* W$_{5}$Ta$_{6}$Ti in Immm, orthorhombic, neutral titanium antisite on the tungsten site (Ti$_{\mathrm{W}}$) (site 1 of 3), 24 atoms per supercell, pure elements as reference: rev-vdW-DF2 (remark: doubtful: it includes the strain energy of another functional's geometry) defect formation energy 0.35 eV